{"compound": "In2LaPt", "space_group": "Cmcm", "system": "on the lattice of Mg2LaPt", "method": "HSE", "density of electronic states g(E) within roughly 0.2 eV on either side of the Fermi level [states/eV per atom]": 0.530}